Calculated properties

Within DFT (PBEsol), the Co-Ni-Ga compound Co4Ni3Ga (space group I4/mmm) (remark: doubtful) is found to have a MAE per atom (> 0 for easy axis) of 0.096 meV/atom and a uniaxial magnetocrystalline anisotropy constant K_u (positive for easy axis) of 1.436 MJ/m³.
the Cr-Ir compound CrIr7 (space group Fm-3m) (ε_biax = +3% in the (111) plane, all other strains zero) was studied in DFT (PBEsol) (remark: doubtful), where its MAE per atom (> 0 for easy axis) equals 0.014 meV/atom.